Simulation summary

| formula | space group | method | share of the lattice thermal conductivity that is tunnelling between modes at 300 K by the Boltzmann equation in r2SCAN+U [%] | mean width of the phonons, as a share of their frequency, in r2SCAN+U at 300 K [%] |
|---|---|---|---|---|
| O12P3TiVZn | R3c | Boltzmann equation in r2SCAN+U | 44.97 | 4.0 |